formula, system, functional, remark, result
"Be-doped Ge (Fd-3m, 3.4×10²⁰ cm⁻³, 0.781 at.% substitutional Be)", "periodic dopants in charge state q = 0, undoped lattice parameters from r2SCAN, w/o SOC, CB edge taken as Ec(L)", LAK on r2SCAN geometries, not checked against measurements, "EF depth below EV (undoped host in the RBA, same hole density p) 0.322 eV; Fermi-level DOS of the undoped crystal in the rigid-band approximation (RBA) at the same hole density p 3.5e+21 per eV per cm³"
BAs (F-43m) with Ge on 3.12% of the As sites (1.1×10²¹ cm⁻³), "periodic array of neutral dopants, at the undoped r2SCAN lattice, no spin-orbit coupling", HSE06 on r2SCAN geometries, not checked against measurements, VBM position above EF 0.378 eV; conduction band edge energy measured from the Fermi level 2.102 eV
crystalline GaP (F-43m) containing 6.25 Mg_Ga impurities per hundred Ga sites (1.5×10²¹ cm⁻³), "periodically repeated neutral dopants, lattice constants fixed at the undoped r2SCAN values, no SOC", HSE06 on r2SCAN geometries, not checked against measurements, "EF depth below EV (undoped host in the RBA, same hole density p) 0.341 eV; Fermi-level DOS of the undoped crystal in the rigid-band approximation (RBA) at the same hole density p 7.1e+21 per eV per cm³"
F-43m AlP containing 7.6×10²⁰ cm⁻³ of Cd_Al defects (3.12% of Al sites), "periodically repeated neutral dopants, lattice constants fixed at the undoped r2SCAN values, no SOC", r2SCAN, not checked against measurements, VBM position above EF 0.103 eV; conduction band edge energy measured from the Fermi level 1.933 eV
F-43m CdTe containing 2.3×10²⁰ cm⁻³ of Li_Cd defects (1.56% of Cd sites), "periodic doping, neutral charge state, lattice vectors held at pristine r2SCAN+rVV10 values, SOC off", TASK on r2SCAN geometries, not checked against measurements, VBM position above EF 0.079 eV; conduction band edge energy measured from the Fermi level 2.086 eV
F-43m ZnTe containing 2.8×10²⁰ cm⁻³ of Li_Zn defects (1.56% of Zn sites), "periodic doping, neutral charge state, lattice vectors held at pristine r2SCAN+rVV10 values, SOC off", LAK on r2SCAN geometries, not checked against measurements, "EF depth below EV (undoped host in the RBA, same hole density p) 0.102 eV; Fermi-level DOS of the undoped crystal in the rigid-band approximation (RBA) at the same hole density p 4.2e+21 per eV per cm³"
P-4m2 GaAlAs2 with 6.8×10²⁰ Zn atoms/cm³ occupying 6.25% of the Ga positions, "chemically ordered alloy, periodic neutral impurities, r2SCAN lattice of the undoped host, spin-orbit coupling neglected", LAK on r2SCAN geometries, not checked against measurements, hole Fermi energy (Ev − EF) with the acceptors replaced by host atoms and their holes compensated by jellium 0.185 eV
2H-phase MoS2 (P63/mmc) with 12.5% substitution of Zr for Mo (dopant density 2.3×10²¹ cm⁻³), "layered bulk crystal, periodic neutral dopants, pristine r2SCAN+rVV10 cell, no SOC", LAK on r2SCAN+rVV10 geometries, not checked against measurements, "EF depth below EV (undoped host in the RBA, same hole density p) 0.895 eV; Fermi-level DOS of the undoped crystal in the rigid-band approximation (RBA) at the same hole density p 1.8e+22 per eV per cm³"
crystalline BP (F-43m) containing 3.12 C_P impurities per hundred P sites (1.3×10²¹ cm⁻³), "periodically repeated neutral dopants, lattice constants fixed at the undoped r2SCAN values, no SOC", HSE06 on r2SCAN geometries, not checked against measurements, VBM position above EF 0.359 eV; conduction band edge energy measured from the Fermi level 2.276 eV
crystalline GaP (F-43m) containing 6.25 C_P impurities per hundred P sites (1.5×10²¹ cm⁻³), "periodically repeated neutral dopants, lattice constants fixed at the undoped r2SCAN values, no SOC", LAK on r2SCAN geometries, not checked against measurements, "EF depth below EV (undoped host in the RBA, same hole density p) 0.324 eV; Fermi-level DOS of the undoped crystal in the rigid-band approximation (RBA) at the same hole density p 7.6e+21 per eV per cm³"
F-43m AlAs containing 3.4×10²⁰ cm⁻³ of Mg_Al defects (1.56% of Al sites), "periodically repeated neutral dopants, lattice constants fixed at the undoped r2SCAN values, no SOC", TASK on r2SCAN geometries, not checked against measurements, VBM position above EF 0.082 eV; conduction band edge energy measured from the Fermi level 2.501 eV
F-43m CdTe containing 2.3×10²⁰ cm⁻³ of N_Te defects (1.56% of Te sites), "periodic doping, neutral charge state, lattice vectors held at pristine r2SCAN+rVV10 values, SOC off", LAK on r2SCAN geometries, not checked against measurements, hole Fermi energy (Ev − EF) with the acceptors replaced by host atoms and their holes compensated by jellium 0.080 eV
InAlP2 (P-4m2) with 6.25% C substitution for P (1.4×10²¹ cm⁻³), "chemically ordered alloy, periodic neutral impurities, r2SCAN lattice of the undoped host, spin-orbit coupling neglected", LAK on r2SCAN geometries, not checked against measurements, VBM position above EF 0.270 eV; conduction band edge energy measured from the Fermi level 2.577 eV
Ge (Fd-3m) with Be on 3.12% of the Ge sites (1.4×10²¹ cm⁻³), "periodic array of neutral dopants, at the undoped r2SCAN lattice, no spin-orbit coupling, conduction band edge taken at L", TASK on r2SCAN geometries, not checked against measurements, "EF depth below EV (undoped host in the RBA, same hole density p) 0.796 eV; Fermi-level DOS of the undoped crystal in the rigid-band approximation (RBA) at the same hole density p 6.4e+21 per eV per cm³"
"2H-MoSe2:Hf (P63/mmc, [Hf] = 6.7×10²⁰ cm⁻³, 4.17% of Mo sites)", "layered bulk crystal, periodic neutral dopants, pristine r2SCAN+rVV10 cell, no SOC", r2SCAN on r2SCAN+rVV10 geometries, not checked against measurements; the sampled k-points may miss some valleys, hole Fermi energy (Ev − EF) with the acceptors replaced by host atoms and their holes compensated by jellium 0.399 eV
cubic BN (F-43m) with Be on 6.25% of the B sites (5.3×10²¹ cm⁻³), "periodic array of neutral dopants, at the undoped r2SCAN lattice, no spin-orbit coupling", HSE06 on r2SCAN geometries, not checked against measurements, "EF depth below EV (undoped host in the RBA, same hole density p) 0.521 eV; Fermi-level DOS of the undoped crystal in the rigid-band approximation (RBA) at the same hole density p 1.6e+22 per eV per cm³"
P-4m2 GaAlAs2 with 3.4×10²⁰ C atoms/cm³ occupying 1.56% of the As positions, "chemically ordered alloy, periodic neutral impurities, r2SCAN lattice of the undoped host, spin-orbit coupling neglected", LAK on r2SCAN geometries, not checked against measurements, "EF depth below EV (undoped host in the RBA, same hole density p) 0.120 eV; Fermi-level DOS of the undoped crystal in the rigid-band approximation (RBA) at the same hole density p 4.6e+21 per eV per cm³"
crystalline GaAs (F-43m) containing 6.25 Ca_Ga impurities per hundred Ga sites (1.4×10²¹ cm⁻³), "periodically repeated neutral dopants, lattice constants fixed at the undoped r2SCAN values, no SOC", TASK on r2SCAN geometries, not checked against measurements, "EF depth below EV (undoped host in the RBA, same hole density p) 0.364 eV; Fermi-level DOS of the undoped crystal in the rigid-band approximation (RBA) at the same hole density p 6.1e+21 per eV per cm³"
F-43m InSb containing 2.3×10²⁰ cm⁻³ of Zn_In defects (1.56% of In sites), "periodic doping, neutral charge state, lattice vectors held at pristine r2SCAN+rVV10 values, SOC off", r2SCAN, not checked against measurements, VBM position above EF 0.126 eV; conduction band edge energy measured from the Fermi level 0.237 eV
F-43m CdTe containing 9.0×10²⁰ cm⁻³ of As_Te defects (6.25% of Te sites), "periodic doping, neutral charge state, lattice vectors held at pristine r2SCAN+rVV10 values, SOC off", HSE06 on r2SCAN geometries, not checked against measurements, "EF depth below EV (undoped host in the RBA, same hole density p) 0.206 eV; Fermi-level DOS of the undoped crystal in the rigid-band approximation (RBA) at the same hole density p 6.9e+21 per eV per cm³"
crystalline ZnSe (F-43m) containing 6.25 N_Se impurities per hundred Se sites (1.4×10²¹ cm⁻³), "periodically repeated neutral dopants, lattice constants fixed at the undoped r2SCAN values, no SOC", TASK on r2SCAN geometries, not checked against measurements, hole Fermi energy (Ev − EF) with the acceptors replaced by host atoms and their holes compensated by jellium 0.226 eV
P-4m2 Si3Ge with 1.9×10²⁰ Al atoms/cm³ occupying 0.521% of the Si positions, "chemically ordered alloy, neutral supercell dopants, site coordinated by 2 Si + 2 Ge, host r2SCAN lattice constants, mm2 site symmetry, SOC neglected", r2SCAN, "not checked against measurements; another form is close in energy, and other methods may prefer it", VBM position above EF 0.113 eV; conduction band edge energy measured from the Fermi level 0.636 eV
F-43m AlP containing 3.8×10²⁰ cm⁻³ of Be_Al defects (1.56% of Al sites), "periodically repeated neutral dopants, lattice constants fixed at the undoped r2SCAN values, no SOC", TASK on r2SCAN geometries, not checked against measurements, "EF depth below EV (undoped host in the RBA, same hole density p) 0.082 eV; Fermi-level DOS of the undoped crystal in the rigid-band approximation (RBA) at the same hole density p 6.8e+21 per eV per cm³"
InAlP2 (P-4m2) with Be on 12.5% of the Al sites (1.4×10²¹ cm⁻³), "ordered alloy, periodic array of neutral dopants, at the undoped r2SCAN lattice, no spin-orbit coupling", HSE06 on r2SCAN geometries, not checked against measurements, VBM position above EF 0.316 eV; conduction band edge energy measured from the Fermi level 2.527 eV
F-43m AlSb containing 5.4×10²⁰ cm⁻³ of Zn_Al defects (3.12% of Al sites), "periodic doping, neutral charge state, lattice vectors held at pristine r2SCAN+rVV10 values, SOC off", LAK on r2SCAN geometries, not checked against measurements, VBM position above EF 0.172 eV; conduction band edge energy measured from the Fermi level 1.772 eV
GaAs (F-43m) with Hg on 1.56% of the Ga sites (3.4×10²⁰ cm⁻³), "periodic array of neutral dopants, at the undoped r2SCAN lattice, no spin-orbit coupling", LAK on r2SCAN geometries, not checked against measurements, VBM position above EF 0.128 eV; conduction band edge energy measured from the Fermi level 1.439 eV
CdTe (F-43m) with P on 1.56% of the Te sites (2.3×10²⁰ cm⁻³), "periodic array of neutral dopants, at the undoped r2SCAN+rVV10 lattice, no spin-orbit coupling", LAK on r2SCAN geometries, not checked against measurements, hole Fermi energy (Ev − EF) with the acceptors replaced by host atoms and their holes compensated by jellium 0.080 eV
"V-substituted SiGe (F-43m, 3.12% V occupancy on the Si site, 7.3×10²⁰ cm⁻³)", "chemically ordered alloy, periodic neutral impurities, r2SCAN lattice of the undoped host, spin-orbit coupling neglected", HSE06 on r2SCAN geometries, not checked against measurements, hole Fermi energy (Ev − EF) with the acceptors replaced by host atoms and their holes compensated by jellium 0.295 eV
InAlP2 (P-4m2) with Cd on 12.5% of the In sites (1.4×10²¹ cm⁻³), "ordered alloy, periodic array of neutral dopants, at the undoped r2SCAN lattice, no spin-orbit coupling", TASK on r2SCAN geometries, not checked against measurements, "EF depth below EV (undoped host in the RBA, same hole density p) 0.307 eV; Fermi-level DOS of the undoped crystal in the rigid-band approximation (RBA) at the same hole density p 9e+21 per eV per cm³"
ZnSe (F-43m) with Li on 1.56% of the Zn sites (3.4×10²⁰ cm⁻³), "periodic array of neutral dopants, at the undoped r2SCAN lattice, no spin-orbit coupling", r2SCAN, not checked against measurements, VBM position above EF 0.088 eV; conduction band edge energy measured from the Fermi level 1.957 eV
GaSb (F-43m) with Si on 6.25% of the Sb sites (1.1×10²¹ cm⁻³), "periodic array of neutral dopants, at the undoped r2SCAN+rVV10 lattice, no spin-orbit coupling", LAK on r2SCAN geometries, not checked against measurements, hole Fermi energy (Ev − EF) with the acceptors replaced by host atoms and their holes compensated by jellium 0.387 eV